DFT results

compound & symmetry & case & theory & remark & result \\
\hline
AuPd2CuSn2 & P3m1 & - & LDA & - & density of states within about 0.2 eV of the Fermi energy 0.352 states/eV per atom \\
VMo2S4Te2 & P3m1 & - & LDA & - & density of states within about 0.2 eV of the Fermi energy 0.405 states/eV per atom; spin polarization around the Fermi energy -27.84 %; largest on-site spin moment 0.491 μ_B \\
Pt$_{7}$Pd & Fm$\bar{3}$m, No. 225 & at 3 GPa & PBEsol & - & density of states within about 0.2 eV of the Fermi energy 1.792 states/eV per atom \\
Hf$_{2}$ZrSe$_{3}$Te$_{3}$ & P3m1, No. 156 & - & r2SCAN+rVV10 & - & density of states within about 0.2 eV of the Fermi energy 0.163 states/eV per atom \\
MoWPt$_{4}$ & C2/m, No. 12 & -0.8% biaxial strain in the (100) plane & MGGAC & - & density of states within about 0.2 eV of the Fermi energy 0.541 states/eV per atom \\
Si3C2 & I-4m2 & - & r2SCAN & - & density of states within about 0.2 eV of the Fermi energy 0.392 states/eV per atom \\
AuAg$_{2}$Sn$_{2}$ & Pmma, No. 51 & on the lattice of AuCo2Sn2 & TM & - & density of states within about 0.2 eV of the Fermi energy 0.323 states/eV per atom \\
tetragonal YC2 & I4/mmm & +3.6% shear strain between [100] and [001] & MN15-L & - & density of states within about 0.2 eV of the Fermi energy 0.246 states/eV per atom; average Fermi velocity 9.600 10⁵ m/s \\
CrRu6Sn & P4/mmm & - & MS1 & - & density of states within about 0.2 eV of the Fermi energy 1.266 states/eV per atom \\
MgCdTeSe & P4/mmm, No. 123 & - & MS2 & - & density of states within about 0.2 eV of the Fermi energy 0.122 states/eV per atom \\
Ta$_{3}$Cr$_{2}$Rh & P4/mmm, No. 123 & on the lattice of Ta3Mo2Rh & r2SCAN & - & density of states within about 0.2 eV of the Fermi energy 0.707 states/eV per atom \\
Li$_{2}$MgCoN$_{2}$ & R3m, No. 160 & - & LDA & not the ground state & density of states within about 0.2 eV of the Fermi energy 0.447 states/eV per atom; spin polarization around the Fermi energy -24.82 %; largest on-site spin moment 1.569 μ_B \\
Fe5Ga & P4/mmm & - & r2SCAN+SOC & - & density of states within about 0.2 eV of the Fermi energy 0.639 states/eV per atom; largest on-site spin moment 2.839 μ_B; maximum on-site orbital magnetic moment (absolute value) 0.048 μ_B \\
Al4W5 & P-3m1 & - & LDA (VWN) & - & density of states within about 0.2 eV of the Fermi energy 0.785 states/eV per atom \\
WMoRuNi & Pmm2, No. 25 & -0.8% uniaxial strain along [010] & LDA & - & density of states within about 0.2 eV of the Fermi energy 0.962 states/eV per atom; average Fermi velocity 3.395 10⁵ m/s \\
Sc$_{2}$PdSi$_{2}$ & C2/m, No. 12 & - & MS0 & doubtful: the average over energy may be far from the value at the Fermi level itself, and can even change the other way & density of states within about 0.2 eV of the Fermi energy 0.655 states/eV per atom \\